DFT results

a polar Pca2_1 Hf0.5Zr0.5O2(111) slab between the (0001) faces of two ruthenium electrodes shorted together (6 cation planes thick, ordered alloy, hcp Ru strained to fit the film, abrupt single-domain model, polarization counted from cubic fluorite, with Sc in place of all the outermost cations and 1/2 O removed for each outermost cation at its top interface, polarized away from the top interface, at the interface that the polarization points toward) was studied in r²SCAN+rVV10 (remark: not checked against measurements), where its O(film)–Ru(electrode) contacts per unit interface area equals 6.6 per nm², its shortest contact distance between film O and electrode Ru atoms equals 2.04 Å, its interatomic distance averaged over O(film)···Ru(electrode) contacts equals 2.09 Å, its Zr(film)–Ru(electrode) contacts per unit interface area equals 17.7 per nm², its shortest contact distance between film Zr and electrode Ru atoms equals 2.97 Å and its interatomic distance averaged over Zr(film)···Ru(electrode) contacts equals 3.41 Å.